Simulation summary

Within DFT-PBEsol, the (100) surface of B3N2P (I-4m2) (8.3 Å film) is found to have a workfunction of 4.53 eV.

Within PET-OMat-S (machine-learned potential), Nb3V3CoRh (R3) is found to have a Voigt–Reuss–Hill shear modulus of 82.19 GPa, a polycrystalline Young's modulus (Hill) of 216.7 GPa, a highest Γ-point phonon frequency of the simulation cell of 321.3 cm⁻¹, a ΔE_mix vs. Pm-3 Nb₆CoRh and Pm-3 V₆CoRh of 58.28 meV/atom, an isotropic Poisson ratio (VRH) of 0.318 and a polycrystalline longitudinal sound velocity of 6.134 km s⁻¹.

Within HSE12s, the (10-10) face of AlTaZrC (P6₃mc) (thickness t = 8.2 Å) (remark: doubtful: it includes the strain energy of another functional's geometry) is found to have a surface energy γ of 2.81 J/m^2.

The (001) face of Ag₃Te₂ (P-42₁m) (thickness t = 20.5 Å) was studied in BLYP, where its mean density of states in a window of roughly ±0.2 eV centred on EF equals 0.730 states/eV per atom.